| crystal | symmetry | system | method | result |
|---|---|---|---|---|
| IrO2 | P42/mnm | at 4 GPa | r2SCAN meta-GGA | density of states N(E) averaged over approximately EF ± 0.2 eV 0.462 states/eV per atom |
| Rb4GaTaF12 | P-3m1 | - | DFT (PBEsol) | formation energy per atom -3.00 eV per atom |